DFT results

When sulfur replacing oxygen (S_O) in RhMgSr2O6 (R-3) (sublattice concentration 1/18) is calculated with GGA-PBEsol (remark: not the ground state; doubtful: the cell isn't fully relaxed), the substitution energy is 2.60 eV.